With r2SCAN, we obtain for C15 ZrMo₂ in Fd3̄m an energy given off on taking up F2 of 9.92 eV per molecule and a mass that the first step takes up as F2 of 26.8 %.

Calculations on Hf9Re4Si in P63/mmc with r2SCAN yield an energy given off on taking up F2 of 10.10 eV per molecule and a mass that the first step takes up as F2 of 16.0 %.